Simulation summary

monoclinic Au4 Ti1 (space group C2/m), Ni_{Ti}, 1 in 6
functional: PET-OMat-S (machine-learned potential)
substitution energy: 1.8 eV

delta′-NbN, La_{Nb}, 1 in 18
functional: DFT-LDA
remark: doubtful: it includes the strain energy of another functional's geometry
substitution energy: 2.2 eV

hexagonal Ga1 Sn1 Ti4 (space group P-6m2), Al_{Ga}, 1 in 6
functional: MACE-MPA-0 (machine-learned potential)
substitution energy: 0.3 eV

trigonal S1 Se1 Zr1 (space group P3m1), Cl_{Se} (site 5 of 5), 1 in 15
functional: rVV10
substitution energy: -0.9 eV

trigonal Pb4 S1 Sn2 Te5 (space group P3m1), Bi_{Te} (site 3 of 5), 1 in 20
functional: PET-OMat-S (machine-learned potential)
substitution energy: 1.3 eV

cubic Mn2 W1 (space group Fd-3m), Fe_{Mn}, 1 in 16
functional: OFR2
remark: doubtful: it includes the strain energy of another functional's geometry
substitution energy: 0.1 eV

orthorhombic Ge1 O4 Sn1 (space group Pmmm), Pb_{Sn} (site 2 of 2), 1 in 6
functional: r2SCAN meta-GGA
substitution energy: 3.4 eV

tetragonal F5 Fr2 O1 V1 (space group I4mm), N_{O}, 1 in 4
functional: HSE06 hybrid DFT
remark: doubtful: it includes the strain energy of another functional's geometry
substitution energy: 5.3 eV

Ta3Nb2C2N3 (space group P3m1), Zr substituting for Ta (site 1 of 3), 1 in 12
functional: PET-OMat-S (machine-learned potential)
substitution energy: 0.4 eV

monoclinic Mg2 O8 Zr3 (space group C2/m), Sb_{Zr} (site 2 of 2), 1 in 6
functional: vdW-DF2
remark: doubtful: it includes the strain energy of another functional's geometry
substitution energy: 7.7 eV

tetragonal Cr1 In1 Pt6 (space group P4/mmm), Nb_{Cr}, 1 in 4
functional: r2SCAN+rVV10
remark: doubtful: it includes the strain energy of another functional's geometry
substitution energy: -2.3 eV

LaGa2Si2 (space group P-3m1), As substituting for Si, 1 in 18
functional: r2SCAN meta-GGA
substitution energy: -0.8 eV

trigonal Au1 Bi1 In1 Ni3 (space group P3m1), Cd_{In}, 1 in 6
functional: DFT (PBEsol)
substitution energy: 0.2 eV

tetragonal Fe1 Mg2 Rh4 Zr1 (space group P4/mmm), Cu_{Mg} (site 1 of 2), 1 in 8
functional: PET-OMat-S (machine-learned potential)
substitution energy: 1.1 eV

orthorhombic F5 Rb2 Sb1 (space group Cmcm), Ge_{Sb}, 1 in 4
functional: PET-OMat-S (machine-learned potential)
substitution energy: 1.0 eV

Ti5Sn3 (space group P63/mcm), Pb substituting for Ti (8-fold site), 1 in 20
functional: TM
remark: doubtful: it includes the strain energy of another functional's geometry
substitution energy: 3.1 eV

hexagonal As1 Sb1 Sc2 (space group P63/mmc), Sn_{Sb}, 1 in 8
functional: DFT (PBEsol)
substitution energy: 1.1 eV

monoclinic Mg1 Mn4 O8 (space group C2), S_{O} (site 4 of 4), 1 in 16
functional: r2SCAN meta-GGA
remark: doubtful: it includes the strain energy of another functional's geometry
substitution energy: 3.3 eV

cubic Al1 Cu4 Sc1 (space group F-43m), Sn_{Al}, 1 in 4
functional: HSE06 hybrid DFT
substitution energy: 0.1 eV

MgMoN2 (space group P63/mmc), As substituting for Mg, 1 in 8
functional: r2SCAN meta-GGA
substitution energy: 6.9 eV

zinc-blende MgSe (space group F-43m), Pt_{Mg}, 1 in 27
functional: r2SCAN+rVV10
substitution energy: 4.7 eV

rhombohedral Ge1 Hf1 O3 (space group R3m), vanadium at the Hf position, 1 in 9
functional: DFT (PBEsol)
remark: doubtful
substitution energy: 3.9 eV

Ba2Au2Al6Si3 (space group I4mm), Fe substituting for Al (next to 1 Al and 4 Au), 1 in 12
functional: HSE06 hybrid DFT
substitution energy: 1.2 eV

VNbO4 (space group Pbcn), Mg substituting for V, 1 in 8
functional: r2SCAN meta-GGA
substitution energy: -0.6 eV

monoclinic Ge4 S3 Se4 Sn3 (space group Cm), Li_{Ge} (site 2 of 4), 1 in 12
functional: rev-vdW-DF2
remark: doubtful: it includes the strain energy of another functional's geometry
substitution energy: -1.4 eV

trigonal N3 Ta2 W1 (space group P3), Ti_{W}, 1 in 6
functional: SevenNet-0 (machine-learned potential)
substitution energy: -2.8 eV

MnP-type PdSi (space group Pnma), Ti substituting for Pd, 1 in 16
functional: TM
remark: doubtful: it includes the strain energy of another functional's geometry
substitution energy: 0.4 eV

rhombohedral In3 Se4 (space group R-3m), Mg_{In} (3-fold site), 1 in 12
functional: rVV10
substitution energy: -1.2 eV

In2AsSb (space group Pm), Sn substituting for Sb (site 3 of 3), 1 in 6
functional: DFT (PBEsol)
substitution energy: 0.7 eV

LiNbO3-type LiUO3, Pb_{Li}, 1 in 8
functional: DFT (PBEsol)
substitution energy: 4.0 eV

monoclinic Ag5 Au5 Sn2 (space group C2/m), Cd_{Au} (next to 7 Ag, 3 Au and 2 Sn), 1 in 15
functional: r2SCAN meta-GGA
substitution energy: 0.0 eV

trigonal As2 In6 P1 Sb3 (space group P3m1), C_{P}, 1 in 4
functional: r2SCAN meta-GGA
substitution energy: 3.5 eV